According to r²SCAN, a (001) film of Ru2Co3 (about 13 Å thick ({110} on the underlying cubic axes), with Cu for the outermost Ru) (remark: doubtful) has a work function of 4.47 eV.

According to GGA-PBEsol, a film, in (001) orientation, of Ni8Ga2Sb (≈11-Å-thick layer with the outermost Ni substituted by Ru, indices in the ordered crystal's lattice basis) has an average distance from each atom to its closest neighbor of 2.430 Å, a distance between the outermost atomic planes of 10.19 Å and a nearest-neighbour separation between a substitutional atom and the host film of 2.452 Å.